{"compound": "ScHfN2", "space_group": "P4/mmm", "system": "without spin polarization", "method": "r2SCAN", "volume [Å³ per atom]": 11.5}
{"compound": "Li4In7AlGe4Sb4", "space_group": "R3m", "system": "gap: HSE06, wavelength: 365, period: 100, width: 30, height: 200", "method": "Meep, on r²SCAN+rVV10 with the gap of HSE06", "wire-grid transmittance at 365 nm [%]": 49}
{"compound": "Bi9Te", "space_group": "C2/m", "system": "without spin polarization", "method": "r²SCAN+rVV10", "density [g/cm³]": 9.45, "cohesive energy [eV/atom]": 2.57, "states at Fermi level [per eV per atom]": 0.128}
{"compound": "Al5SiAs4", "space_group": "R3m", "method": "r2SCAN", "volume [Å³ per atom]": 23.0}
{"compound": "Be7SiN6", "space_group": "P42/nnm", "method": "r2SCAN", "computed least direct gap [eV]": 3.34}
{"compound": "Ti4GaC3 MAX phase", "method": "r2SCAN", "net magnetic moment [μB per atom]": 0.00}
{"compound": "ErHPo", "space_group": "P-6m2", "method": "HSE06", "remark": "4f levels left out", "computed band gap [eV]": 1.98}
{"compound": "Ba3SnO", "space_group": "Imma", "method": "r2SCAN", "net magnetic moment [μB per atom]": 0.00}